Rb2VF4 [I4/mmm], +1% biaxial strain in the (001) plane, other dimensions held by MACE-MPA-0+D3(BJ) (machine-learned potential) -> highest zone-centre vibration of the computed cell 448.4 cm⁻¹, energy relative to the unstrained cell 1.275 meV/atom, mean in-plane stress, positive in tension 1.103 GPa
InAlSb2 [P-4m2], at 3 GPa by r2SCAN -> volume 30.5 Å³/atom
RbZn2BO3Cl2 [R32] by r2SCAN -> hole mass (harmonic mean over directions) 1.989 m_e
ScInS2 [R-3m] by PET-OMAD-S (machine-learned potential) -> formation energy -1.35 eV/atom
NbRh [P4/mmm] by SCAN -> density of states within about 0.2 eV of the Fermi level 0.770 states/eV per atom, mean Fermi velocity 6.392 10⁵ m/s
Sr2Li2CoO2S2 [I4/mmm], -0.75% uniaxial strain along [001] by PBEsol -> mean transverse strain 0.172 %
InAl3BAs5 [R3m] by GFN1-xTB (tight binding) -> volume 20.7 Å³/atom
YScAg2 [Fm-3m] by PBEsol -> volume 21.2 Å³/atom